According to HSE06 ΔSCF on r2SCAN geometries, amorphous In-Ga-Zn oxide (In:Ga:Zn = 1:1:4) (defect-free, quenched sample 2) (remark: such values missed their lab check; a learned potential made the glass) has a shift in the average binding-energy separation (O 1s minus In 3d) with respect to crystalline In2O3 of 0.15 eV, a shift of the average ΔBE (O 1s − Ga 2p) from its value in crystalline β-Ga2O3 of -0.45 eV and a shift in the average binding-energy separation (O 1s minus Zn 2p) with respect to crystalline ZnO of -0.29 eV.
According to r2SCAN ΔSCF, an O–O defect pair (O(i)–O(i)) in bixbyite In2O3 (charge -2, atom: In with 7 O at 2.14 to 2.27 Å, 2.1 Å from the defect) (remark: such values missed their lab check, which had only other elements) has an In 3d core-level shift relative to the same site in the perfect crystal of -0.44 eV, a ΔEB(In 3d) relative to the perfect-crystal In site average of -0.42 eV, an initial-state contribution to the In 3d core-level shift relative to the same site in the perfect crystal of -0.48 eV and a core-hole screening component of the indium 3d XPS chemical shift vs. the same crystallographic site in the defect-free crystal of 0.04 eV.